Computed values

With r2SCAN meta-GGA, we obtain for orthorhombic AgScSnS4 (space group Imma, no. 74) an electron effective mass of 0.24 electron masses.
With r2SCAN meta-GGA, we obtain for cubic SrPb3 (space group Pm-3m, no. 221) an absorption of a small sphere in water (400 to 700 nm) of 10 μm²/μm³ and an absorption of a small sphere in water (700 to 1350 nm) of 1.7 μm²/μm³.